DFT results

1. L12 Ni₃Pt (#221): DFT (r2SCAN) (remark: doubtful) average Fermi velocity 2.683 10⁵ m/s
2. In-Sn compound In₃Sn (#12): DFT (PBE) average Fermi velocity 10.40 10⁵ m/s
3. hafnium molybdenum nitride HfMoN₂ (#164): RPBE average Fermi velocity 3.718 10⁵ m/s, G_VRH 178.1 GPa, aggregate Young's modulus Y (VRH) 437.4 GPa, second-order elastic constant C11 442.8 GPa, second-order elastic constant C12 140.4 GPa, second-order elastic constant C13 161.3 GPa
4. cerium monoxide (CeO) (#225), biaxial ε∥ = -0.5%, (111) plane: DFT (PBE) average Fermi velocity 1.314 10⁵ m/s
5. EuGeN2 (P3m1), +2.4% uniaxial strain along [1-100], other dimensions held: DFT (PBEsol) average Fermi velocity 0.933 10⁵ m/s, maximum site-projected spin moment 6.372 μB, elastic strain energy 2.676 meV atom⁻¹, σ (uniaxial, tension positive) 2.396 GPa
6. thulium phosphide (TmP) (#225): DFT (r2SCAN) average Fermi velocity 1.157 10⁵ m/s, DOS spin polarization near EF -91.57 %, maximum site-projected spin moment 1.667 μB
7. TlGaBi2 (P3m1): DFT (PBE) (remark: doubtful) average Fermi velocity 3.240 10⁵ m/s
8. europium telluride (EuTe) (#225): WC average Fermi velocity 1.618 10⁵ m/s, maximum site-projected spin moment 6.787 μB; vs lab value: ordered moment = 6.94 μB (NaCl type, for Eu, extrapolated to 0 K)
9. ZrSe2 (Fm-3m): r2SCAN+rVV10 average Fermi velocity 3.297 10⁵ m/s, second-order elastic constant C11 181.1 GPa, second-order elastic constant C12 49.27 GPa, second-order elastic constant C44 -4.82 GPa
10. Mn-Pt-Pd compound Mn₂PtPd (#47): DFT (PBEsol) (remark: not the ground state; doubtful) average Fermi velocity 5.695 10⁵ m/s
11. hcp Co (P63/mmc): DFT (PBEsol) (remark: doubtful) average Fermi velocity 3.352 10⁵ m/s
12. Mo-Co-Al compound MoCoAl₂ (#123): WC average Fermi velocity 3.979 10⁵ m/s
13. Ni-Pd compound NiPd (#187): DFT (PBEsol) (remark: doubtful) average Fermi velocity 2.029 10⁵ m/s
14. Mn2STe (R-3m), +2.4% uniaxial strain along [0001]: DFT (PBEsol) average Fermi velocity 2.035 10⁵ m/s, maximum site-projected spin moment 3.744 μB, elastic strain energy 1.976 meV atom⁻¹, σ (uniaxial, tension positive) 1.496 GPa
15. cobalt iron selenide CoFeSe₂ (#115): DFT-LDA average Fermi velocity 3.448 10⁵ m/s
16. δ-niobium nitride: PBE+rVV10L (remark: doubtful) average Fermi velocity 8.227 10⁵ m/s